First-principles data

EAM (force field) run on PdFe in R-3m (remark: without LO-TO splitting) finished: top zone-centre optical mode = 245 cm-1
B3LYP run on tetragonal NbInS4 in I-4, #82 finished: computed minimum direct band gap = 2.495 eV
DFT (PBEsol) run on tetragonal SnTiBa2O6 in P4/mmm, #123, at 4 GPa finished: a-axis lattice constant = 4.036 Å, unit cell dimension c = 8.037 Å, density = 6.815 g/cc, average nearest-neighbour interatomic distance = 2.150 Å, average distance from the Sn site to its 6 nearest neighbors = 2.040 Å
DFT (r2SCAN) run on monoclinic InAlN2 in Cm, #8, +0.75% biaxial strain in the (001) plane finished: V/N = 12.9 A^3/atom
DFT (r2SCAN) run on BeCdSeTe in R3m finished: density of states within about 0.2 eV of the Fermi energy = 0.228 states/eV per atom, mean Fermi velocity ⟨v_F⟩ = 5.414 10⁵ m/s
DFT (r2SCAN) run on tetragonal Al2BiLaO6 in I-42m, #121 finished: density = 7.656 g/cc, average nearest-neighbour interatomic distance = 2.021 Å, a-axis lattice constant = 5.325 Å, unit cell dimension c = 7.617 Å, average distance from the Bi site to its 4 nearest neighbors = 2.463 Å
optB88-vdW run on hexagonal MgC6 in P6/mmm, #191, on the lattice of InC6 finished: computed band gap = 0.00 eV
DFT (r2SCAN) run on orthorhombic FeMgNa2F7 in Imma, #74 finished: maximum local spin moment = 4.300 μB
DFT (PBEsol) run on monoclinic FeAgLiTe2 in C2/m, #12 (remark: not the ground state) finished: V/N = 25.1 A^3/atom
SevenNet-0 (machine-learned potential) run on hexagonal NiCu2S3 in P-6m2, #187 (remark: without LO-TO splitting) finished: top zone-centre optical mode = 382 cm-1
SevenNet-l3i5 (machine-learned potential) run on KLaIrO4 in I4mm, +1.5% biaxial strain in the (110) plane, other dimensions held finished: elastic strain energy = 5.499 meV/atom, average in-plane normal stress (+ tensile, − compressive) = 3.969 GPa
hybrid DFT (HSE06) run on Ba2HfPbO6 in P4/mmm finished: computed band gap = 2.95 eV
DFT (PBEsol) run on cubic GaMn3 in Pm-3m, #221 finished: V/N = 11.6 A^3/atom
PET-OMat-S (machine-learned potential) run on PbSiAs2, 2D form finished: average in-plane Young's modulus of the sheet = 62.89 N/m
DFT (PBEsol) run on orthorhombic Ni2PdFe in Pmm2, #25, +1.5% shear strain between [010] and [100] finished: density of states within about 0.2 eV of the Fermi energy = 0.792 states/eV per atom, spin polarization around the Fermi energy = -62.59 %, maximum local spin moment = 3.041 μB, elastic strain energy = 1.079 meV/atom, τ_shear = 1.953 GPa
HSE06@PBE run on orthorhombic zinc germanium nitride, +1.5% biaxial strain in the (001) plane finished: computed minimum direct band gap = 3.133 eV [observed: unstrained ZnGeN2 (Pna21): band gap = 3.2 eV]